Nb5Te (Cmmm) was studied in r²SCAN, where its Nb 4d projected DOS at the Fermi level (states/eV per Nb atom) equals 0.64, its Te 5s projected DOS at the Fermi level (states/eV per Te atom) equals 0.022 and its Te 5p projected DOS at the Fermi level (states/eV per Te atom) equals 0.069.
Mn1 Ta1 Zr1 (Imma) was studied in r²SCAN, where its enthalpy of formation equals 0.0 eV/atom.
C3 N3 Sb2 Ti8 (P-3m1) was studied in r²SCAN, where its ρλ product along the least favorable axis equals 25.2 ×10⁻¹⁶ Ω m².
Within r2SCAN shifted to the HSE06 gap, Ag2 F4 Hg1 (Imma) is found to have a computed onset energy in excess of the band gap Eg of 0.48 eV, a photon energy at which the direct absorption coefficient reaches 10 μm⁻¹ of 4.93 eV, a direct optical absorption coefficient α at λ = 589 nm of 0.090 per μm and a theoretical maximum power conversion efficiency of a 0.5 μm thick solar cell from direct absorption of 13.6 %.
F4 K1 Rb2 Tl1 (P2/m) was studied in r²SCAN, where its electron effective mass equals 0.70 m₀.
Cs1 Pb1 Tl2 (P21/m) was studied in r²SCAN, where its dNN(Tl–Pb) equals 3.25 Å and its dNN(Cs–Tl) equals 3.89 Å.
Within r2SCAN+U, In1 Ni2 O4 (Fd-3m) is found to have a d(log moment)/d(log volume) of 0.60 and a bulk modulus under hydrostatic loading of 180 GPa.
Within r²SCAN, Na2S2O7 (P-1) is found to have a shear modulus G of 17.6 GPa, a modulus of elasticity in tension of 44.6 GPa, a lateral contraction ratio ν of 0.27, a mass density of 2.64 g/cc, a bulk modulus under hydrostatic loading of 31.1 GPa and a universal anisotropy of 1.5. In the lab, it shows a density of 2.66 g/cm³ (298 K).